First-principles data

At the r²SCAN+rVV10 level, tetragonal CsSiB2 [I4/mmm] shows a bulk modulus of 37 GPa.
At the r²SCAN+rVV10 level, RbScTe2 [P-3m1] shows a bulk modulus of 34 GPa.
At the r²SCAN+rVV10 level, tetragonal CrGeO5 [P4/n] shows a bulk modulus of 50 GPa.
According to r²SCAN, CdBe4Te5 [Pmn21] has a bulk modulus of 53 GPa.
According to r²SCAN+rVV10, triclinic potassium bismuth sulfide (K2BiS2) [P-1] has a bulk modulus of 18 GPa.
At the r²SCAN level, orthorhombic iron gold boride (Fe8AuB8) [Immm] shows a bulk modulus of 236 GPa.
At the r²SCAN level, tetragonal Sc4Os3In intermetallic [P4/mmm] shows a bulk modulus of 145 GPa.
According to r²SCAN+U, FeHf(BO3)2 [P-1] has a bulk modulus of 159 GPa.
According to r²SCAN, monoclinic Fe5Ni7 intermetallic [C2/m] has a bulk modulus of 199 GPa.
According to GGA-PBEsol, Mn4Ir7Ge6 [Im-3m] has a bulk modulus of 201 GPa.
According to r²SCAN, orthorhombic lutetium yttrium aluminum oxide (LuYAl2O6) [Pmn21] has a bulk modulus of 215 GPa.
At the r²SCAN level, monoclinic Cu11ZnGa4 intermetallic [Cm] shows a bulk modulus of 144 GPa.
According to r²SCAN, Mg3Cr2F12 [P-421m] has a bulk modulus of 85 GPa.
At the r²SCAN+rVV10 level, La3BiTe3 [R3c] shows a bulk modulus of 55 GPa.
At the DFT-LDA level, orthorhombic Ti4CuAu3 intermetallic [Pmm2] shows a bulk modulus of 170 GPa.
At the r²SCAN level, tetragonal LaIr2Ga2 intermetallic [P4/nmm] shows a bulk modulus of 144 GPa.